{"compound": "CuAu-I ordered InGaAs2", "space_group": "P-4m2", "system": "S on As's site next to a vacancy of As, In and Ga in alternate (001) planes (the real alloy is mostly random), charge 0, C1 symmetry", "method": "PBEsol at r2SCAN's lattice", "average S–Ga bond length (2 bonds of the defect S, 64-site supercell, single k-point) [Å]": 2.428}